First-principles data

[DFT-PBEsol] SnGeCSi5 in Cm (remark: doubtful: the cell and its end members may not have kept one structure): SnGe2Si5–SnC2Si5 mixing energy (Cm endmembers as reference) = 139.6 meV atom⁻¹